| Compound | Case | Functional | Remark | Result |
|---|---|---|---|---|
| hydroxylated wurtzite ZnO(10-10) with 3.0 terminal OH, 3.0 bridging OH and 3.0 H2O per nm² | surface O atom (bonded to Zn, and to Si of the adsorbate; accepting 2 H bonds from O; 0.1 Å above the adsorbate-free surface's top heavy atom) beside the adsorbed product of the step O-H* + SiMe3(NMe2) → O-SiMe3* + HNMe2, coverage 0.75 per nm² | r2SCAN ΔSCF on r2SCAN+rVV10 geometries | its lab check passed, but had no case like this; the product may have lower forms | O 1s core-level binding energy (CLBE, from the surface's pre-adsorption vacuum level, aligned to one measured peak) 535.11 eV; XPS chemical shift of O 1s from the substrate component 0.15 eV; initial-state term of ΔE_B(O 1s) relative to the substrate line -0.66 eV; O 1s XPS shift due to final-state effects, measured from the substrate's own peak 0.81 eV |
| α-cristobalite SiO2(101) with 4.9 Q³ silanols/nm² | surface O atom (bonded to H and Si, and to Mg of the adsorbate; donating an H bond to O; 0.1 Å below the adsorbate-free surface's top heavy atom) beside intact adsorbed bis(N,N'-diisopropylacetamidinato)magnesium, coverage 0.61 per nm² | PBEsol ΔSCF on r2SCAN+rVV10 geometries | its lab check passed, but had no case like this; at best metastable, as a reacted form is lower | O 1s core-level binding energy (CLBE, from the surface's pre-adsorption vacuum level, aligned to one measured peak) 538.54 eV; XPS chemical shift of O 1s from the substrate component 0.60 eV |
| clean monoclinic HfO2(-111) slab | surface O atom (bonded to H and 2 Hf; 0.1 Å above the adsorbate-free surface's top heavy atom) beside reacted H2Se (split into HSe (on Hf) and H (on O)), coverage 0.76 per nm² | PBEsol ΔSCF on r2SCAN+rVV10 geometries | its lab check passed, but had no case like this; other products may be lower | O 1s core-level binding energy (CLBE, from the surface's pre-adsorption vacuum level, aligned to one measured peak) 537.00 eV; XPS chemical shift of O 1s from the substrate component 1.35 eV |
| clean monoclinic ZrO2(001) slab | surface O atom (bonded to H and 2 Zr; donating an H bond to O; 0.1 Å above the adsorbate-free surface's top heavy atom) beside reacted EtOH (split into C2H5O (on Zr) and H (on O)), coverage 0.93 per nm² | r2SCAN ΔSCF on r2SCAN+rVV10 geometries | its lab check passed, but had no case like this; the surface is metastable, as it has a lower form; other products may be lower | O 1s core-level binding energy (CLBE, from the surface's pre-adsorption vacuum level, aligned to one measured peak) 537.08 eV; XPS chemical shift of O 1s from the substrate component 1.40 eV; initial-state term of ΔE_B(O 1s) relative to the substrate line 0.36 eV; O 1s XPS shift due to final-state effects, measured from the substrate's own peak 1.04 eV |
| bare rutile TiO2(110) | O atom (in OH; bonded to H, and to Ti of the surface) of the adsorbed product of the step H2O → OH* + H* (H2O dissociates at a bond to H), coverage 0.87 per nm² | PBEsol ΔSCF on r2SCAN+rVV10 geometries | the product may have lower forms | O 1s core-level binding energy (CLBE, from the surface's pre-adsorption vacuum level, aligned to one measured peak) 537.04 eV; XPS chemical shift of O 1s from the substrate component 0.93 eV |